Task: estimate the DFT (r2SCAN) result for the Ge_P defect in In4PN3 in No. 215 (1 out of 4).
Answer: substitution energy 2.47 eV

Task: estimate the vdW-DF-cx result for the FeCo2(001) surface in No. 63 (10.2 Å thick film).
Answer: work function Φ 4.81 eV

Task: estimate the DFT (PBEsol) result for the B_C defect (next to 6 Nb) in ordered Ta0.6Nb0.4C in No. 166 (6.67% B doping).
Answer: a 3.149 Å, lattice constant c 38.57 Å, mean dopant-site bond length (CN = 6) 2.250 Å and per-atom volume change ΔV/V0 0.552 %

Q: What does PET-OMat-S (machine-learned potential) give for Nb2Cr2CN in No. 99?
A: The elastic modulus C44 is 109.4 GPa, the ν (Hill average) is 0.274, the isotropic aggregate VP is 7.614 km s⁻¹, the polycrystalline transverse sound velocity is 4.249 km s⁻¹ and the ΘD (elastic) is 622.6 K.

Q: What does PET-OMat-S (machine-learned potential) give for the TaW3Mo(010) surface in No. 42 (9.0 Å thick film)?
A: The surface formation energy is 2.96 J m-2.

Task: estimate the PBE0 result for Cd substituting for Cu in wurtzite CuI in P63mc (1 in 18).
Answer: theoretical largest spacing between adjacent energy levels near the Fermi level 1.481 eV, theoretical highest occupied to lowest unoccupied eigenvalue gap 1.149 eV and max. atomic spin moment ms 0.247 μB
When undoped CuI (zincblende, F-43m) is measured, the band gap is 3.12 eV (4 K, exciton absorption series).

Q: What does DFT (PBEsol) give for GeCSi3 in Cm?
A: The formation energy from the elements is 0.22 eV/atom.

Q: What does PBE+D3(BJ) give for a sheet of Sb4S5Se in Cm (2 layers) (remark: doubtful)?
A: The conduction band minimum below the vacuum level is 4.88 eV.

Q: What does rev-vdW-DF2 give for the Pb_Si defect in alpha-SrSi2 (1 out of 16) (remark: doubtful: it includes the strain energy of another functional's geometry)?
A: The substitution energy is 0.96 eV.

Task: estimate the PET-OMAD-S (machine-learned potential) result for Au6Ag in No. 12.
Answer: formation energy from the elements -0.02 eV/atom

Task: estimate the vdW-DF2 result for a nanosheet of tungstenite (WS2) in No. 194 (2L).
Answer: hole conductivity effective mass (directional harmonic mean) 0.905 m_e

Task: estimate the MS2 result for the neutral V_Sn defect (site 3 of 4) in Sn4Ge7Si in No. 156 (36 atoms per supercell, pure elements as reference) (remark: doubtful: it includes the strain energy of another functional's geometry).
Answer: E_form 2.39 eV